DFT results

Ca4NiO6 [R-3c], Nd on Ca's site, site 18e at 0.37 0 0.25
functional: DFT-HSE06
remark: further charges may be stable; 4f levels left out
(0/+1) defect level above the top of the valence band: 1.62 eV
(0/+1) defect level below the bottom of the conduction band: 1.42 eV

Cu2GaAlO4 [P-3m1], Ga vacancy
functional: r²SCAN with HSE06 band edges
remark: further charges may be stable
(−3/−2) defect level above the top of the valence band: 1.20 eV
(−3/−2) defect level below the bottom of the conduction band: 1.69 eV